Relaxed structures from a DFT study of a single Ag adatom at a B step (with a triangular microfacet) of Hf(0001)

They can include metastable forms and reference structures, such as a clean host or a free molecule. Learned potentials proposed many of the starting structures, and made any amorphous part.

A clean slab (Hf108, net moment 0.7 μB), relaxed in r2SCAN+rVV10 with the first 54 atoms held:
108
Lattice="9.5583 0 0 0 22.6387 0 0 0 26.3" pbc="T T F"
Hf 1.593 0.536 2
Hf 4.779 0.536 2
Hf 7.965 0.536 2
Hf 1.593 13.649 2.408
Hf 4.779 13.649 2.408
Hf 7.965 13.649 2.408
Hf 0 3.226 2.612
Hf 3.186 3.226 2.612
Hf 6.372 3.226 2.612
Hf 0 16.339 3.021
Hf 3.186 16.339 3.021
Hf 6.372 16.339 3.021
Hf 1.593 5.916 3.225
Hf 4.779 5.916 3.225
Hf 7.965 5.916 3.225
Hf 1.593 19.029 3.633
Hf 4.779 19.029 3.633
Hf 7.965 19.029 3.633
Hf 0 8.607 3.837
Hf 3.186 8.607 3.837
Hf 6.372 8.607 3.837
Hf 0 21.72 4.246
Hf 3.186 21.72 4.246
Hf 6.372 21.72 4.246
Hf 1.593 11.297 4.45
Hf 4.779 11.297 4.45
Hf 7.965 11.297 4.45
Hf 1.593 1.771 4.858
Hf 4.779 1.771 4.858
Hf 7.965 1.771 4.858
Hf 0 13.988 5.062
Hf 3.186 13.988 5.062
Hf 6.372 13.988 5.062
Hf 0 4.462 5.471
Hf 3.186 4.462 5.471
Hf 6.372 4.462 5.471
Hf 1.593 16.678 5.675
Hf 4.779 16.678 5.675
Hf 7.965 16.678 5.675
Hf 1.593 7.152 6.083
Hf 4.779 7.152 6.083
Hf 7.965 7.152 6.083
Hf 0 19.368 6.287
Hf 3.186 19.368 6.287
Hf 6.372 19.368 6.287
Hf 0 9.843 6.696
Hf 3.186 9.843 6.696
Hf 6.372 9.843 6.696
Hf 1.593 22.059 6.9
Hf 4.779 22.059 6.9
Hf 7.965 22.059 6.9
Hf 1.593 12.533 7.308
Hf 4.779 12.533 7.308
Hf 7.965 12.533 7.308
Hf 0 2.127 7.522
Hf 3.186 2.127 7.522
Hf 6.372 2.127 7.522
Hf 0 15.207 7.903
Hf 3.186 15.207 7.903
Hf 6.372 15.207 7.903
Hf 1.593 4.766 8.253
Hf 4.779 4.766 8.253
Hf 7.965 4.766 8.253
Hf 1.593 17.872 8.645
Hf 4.779 17.872 8.645
Hf 7.965 17.872 8.645
Hf 0 7.462 8.88
Hf 3.186 7.462 8.88
Hf 6.372 7.462 8.88
Hf 0 20.54 9.261
Hf 3.186 20.54 9.261
Hf 6.372 20.54 9.261
Hf 1.593 10.175 9.474
Hf 4.779 10.175 9.474
Hf 7.965 10.175 9.474
Hf 1.593 0.654 9.777
Hf 4.779 0.654 9.777
Hf 7.965 0.654 9.777
Hf 0 12.84 9.981
Hf 3.186 12.84 9.981
Hf 6.372 12.84 9.981
Hf 0 3.305 10.371
Hf 3.186 3.305 10.371
Hf 6.372 3.305 10.371
Hf 1.593 15.541 10.532
Hf 4.779 15.541 10.532
Hf 7.965 15.541 10.532
Hf 1.593 6.029 10.999
Hf 4.779 6.029 10.999
Hf 7.965 6.029 10.999
Hf 0 18.195 11.213
Hf 3.186 18.195 11.213
Hf 6.372 18.195 11.213
Hf 0 8.772 11.581
Hf 3.186 8.772 11.581
Hf 6.372 8.772 11.581
Hf 1.593 20.998 11.775
Hf 4.779 20.998 11.775
Hf 7.965 20.998 11.775
Hf 1.593 11.57 12.173
Hf 4.779 11.57 12.173
Hf 7.965 11.57 12.173
Hf 0 0.882 12.273
Hf 3.186 0.882 12.273
Hf 6.372 0.882 12.273
Hf 0 14.176 12.673
Hf 3.186 14.176 12.673
Hf 6.372 14.176 12.673

A clean slab (Hf108), relaxed in PBEsol with the first 54 atoms held:
108
Lattice="9.4788 0 0 0 22.4504 0 0 0 26.0812" pbc="T T F"
Hf 1.58 0.531 1.983
Hf 4.739 0.531 1.983
Hf 7.899 0.531 1.983
Hf 1.58 13.535 2.388
Hf 4.739 13.535 2.388
Hf 7.899 13.535 2.388
Hf 0 3.199 2.591
Hf 3.159 3.199 2.591
Hf 6.319 3.199 2.591
Hf 0 16.203 2.996
Hf 3.159 16.203 2.996
Hf 6.319 16.203 2.996
Hf 1.58 5.867 3.198
Hf 4.739 5.867 3.198
Hf 7.899 5.867 3.198
Hf 1.58 18.871 3.603
Hf 4.739 18.871 3.603
Hf 7.899 18.871 3.603
Hf 0 8.535 3.805
Hf 3.159 8.535 3.805
Hf 6.319 8.535 3.805
Hf 0 21.539 4.21
Hf 3.159 21.539 4.21
Hf 6.319 21.539 4.21
Hf 1.58 11.203 4.413
Hf 4.739 11.203 4.413
Hf 7.899 11.203 4.413
Hf 1.58 1.757 4.818
Hf 4.739 1.757 4.818
Hf 7.899 1.757 4.818
Hf 0 13.871 5.02
Hf 3.159 13.871 5.02
Hf 6.319 13.871 5.02
Hf 0 4.425 5.425
Hf 3.159 4.425 5.425
Hf 6.319 4.425 5.425
Hf 1.58 16.539 5.628
Hf 4.739 16.539 5.628
Hf 7.899 16.539 5.628
Hf 1.58 7.093 6.033
Hf 4.739 7.093 6.033
Hf 7.899 7.093 6.033
Hf 0 19.207 6.235
Hf 3.159 19.207 6.235
Hf 6.319 19.207 6.235
Hf 0 9.761 6.64
Hf 3.159 9.761 6.64
Hf 6.319 9.761 6.64
Hf 1.58 21.875 6.842
Hf 4.739 21.875 6.842
Hf 7.899 21.875 6.842
Hf 1.58 12.429 7.247
Hf 4.739 12.429 7.247
Hf 7.899 12.429 7.247
Hf 0 2.112 7.459
Hf 3.159 2.112 7.459
Hf 6.319 2.112 7.459
Hf 0 15.08 7.849
Hf 3.159 15.08 7.849
Hf 6.319 15.08 7.849
Hf 1.58 4.718 8.177
Hf 4.739 4.718 8.177
Hf 7.899 4.718 8.177
Hf 1.58 17.718 8.577
Hf 4.739 17.718 8.577
Hf 7.899 17.718 8.577
Hf 0 7.393 8.79
Hf 3.159 7.393 8.79
Hf 6.319 7.393 8.79
Hf 0 20.365 9.164
Hf 3.159 20.365 9.164
Hf 6.319 20.365 9.164
Hf 1.58 10.078 9.382
Hf 4.739 10.078 9.382
Hf 7.899 10.078 9.382
Hf 1.58 0.649 9.708
Hf 4.739 0.649 9.708
Hf 7.899 0.649 9.708
Hf 0 12.722 9.902
Hf 3.159 12.722 9.902
Hf 6.319 12.722 9.902
Hf 0 3.28 10.293
Hf 3.159 3.28 10.293
Hf 6.319 3.28 10.293
Hf 1.58 15.403 10.47
Hf 4.739 15.403 10.47
Hf 7.899 15.403 10.47
Hf 1.58 5.985 10.891
Hf 4.739 5.985 10.891
Hf 7.899 5.985 10.891
Hf 0 18.058 11.118
Hf 3.159 18.058 11.118
Hf 6.319 18.058 11.118
Hf 0 8.686 11.47
Hf 3.159 8.686 11.47
Hf 6.319 8.686 11.47
Hf 1.58 20.805 11.657
Hf 4.739 20.805 11.657
Hf 7.899 20.805 11.657
Hf 1.58 11.447 12.059
Hf 4.739 11.447 12.059
Hf 7.899 11.447 12.059
Hf 0 0.861 12.174
Hf 3.159 0.861 12.174
Hf 6.319 0.861 12.174
Hf 0 14.014 12.57
Hf 3.159 14.014 12.57
Hf 6.319 14.014 12.57

A clean slab (Hf108), relaxed in RPBE with the first 54 atoms held:
108
Lattice="9.7014 0 0 0 22.9776 0 0 0 26.6937" pbc="T T F"
Hf 1.617 0.544 2.03
Hf 4.851 0.544 2.03
Hf 8.084 0.544 2.03
Hf 1.617 13.853 2.444
Hf 4.851 13.853 2.444
Hf 8.084 13.853 2.444
Hf 0 3.274 2.652
Hf 3.234 3.274 2.652
Hf 6.468 3.274 2.652
Hf 0 16.584 3.066
Hf 3.234 16.584 3.066
Hf 6.468 16.584 3.066
Hf 1.617 6.005 3.273
Hf 4.851 6.005 3.273
Hf 8.084 6.005 3.273
Hf 1.617 19.314 3.688
Hf 4.851 19.314 3.688
Hf 8.084 19.314 3.688
Hf 0 8.736 3.895
Hf 3.234 8.736 3.895
Hf 6.468 8.736 3.895
Hf 0 22.045 4.309
Hf 3.234 22.045 4.309
Hf 6.468 22.045 4.309
Hf 1.617 11.466 4.516
Hf 4.851 11.466 4.516
Hf 8.084 11.466 4.516
Hf 1.617 1.798 4.931
Hf 4.851 1.798 4.931
Hf 8.084 1.798 4.931
Hf 0 14.197 5.138
Hf 3.234 14.197 5.138
Hf 6.468 14.197 5.138
Hf 0 4.529 5.553
Hf 3.234 4.529 5.553
Hf 6.468 4.529 5.553
Hf 1.617 16.928 5.76
Hf 4.851 16.928 5.76
Hf 8.084 16.928 5.76
Hf 1.617 7.259 6.174
Hf 4.851 7.259 6.174
Hf 8.084 7.259 6.174
Hf 0 19.658 6.381
Hf 3.234 19.658 6.381
Hf 6.468 19.658 6.381
Hf 0 9.99 6.796
Hf 3.234 9.99 6.796
Hf 6.468 9.99 6.796
Hf 1.617 22.389 7.003
Hf 4.851 22.389 7.003
Hf 8.084 22.389 7.003
Hf 1.617 12.721 7.418
Hf 4.851 12.721 7.418
Hf 8.084 12.721 7.418
Hf 0 2.157 7.637
Hf 3.234 2.157 7.637
Hf 6.468 2.157 7.637
Hf 0 15.436 8.037
Hf 3.234 15.436 8.037
Hf 6.468 15.436 8.037
Hf 1.617 4.829 8.375
Hf 4.851 4.829 8.375
Hf 8.084 4.829 8.375
Hf 1.617 18.136 8.784
Hf 4.851 18.136 8.784
Hf 8.084 18.136 8.784
Hf 0 7.567 9.002
Hf 3.234 7.567 9.002
Hf 6.468 7.567 9.002
Hf 0 20.85 9.385
Hf 3.234 20.85 9.385
Hf 6.468 20.85 9.385
Hf 1.617 10.315 9.614
Hf 4.851 10.315 9.614
Hf 8.084 10.315 9.614
Hf 1.617 0.668 9.942
Hf 4.851 0.668 9.942
Hf 8.084 0.668 9.942
Hf 0 13.023 10.137
Hf 3.234 13.023 10.137
Hf 6.468 13.023 10.137
Hf 0 3.359 10.527
Hf 3.234 3.359 10.527
Hf 6.468 3.359 10.527
Hf 1.617 15.765 10.715
Hf 4.851 15.765 10.715
Hf 8.084 15.765 10.715
Hf 1.617 6.126 11.14
Hf 4.851 6.126 11.14
Hf 8.084 6.126 11.14
Hf 0 18.494 11.367
Hf 3.234 18.494 11.367
Hf 6.468 18.494 11.367
Hf 0 8.881 11.736
Hf 3.234 8.881 11.736
Hf 6.468 8.881 11.736
Hf 1.617 21.304 11.93
Hf 4.851 21.304 11.93
Hf 8.084 21.304 11.93
Hf 1.617 11.72 12.338
Hf 4.851 11.72 12.338
Hf 8.084 11.72 12.338
Hf 0 0.879 12.458
Hf 3.234 0.879 12.458
Hf 6.468 0.879 12.458
Hf 0 14.329 12.861
Hf 3.234 14.329 12.861
Hf 6.468 14.329 12.861
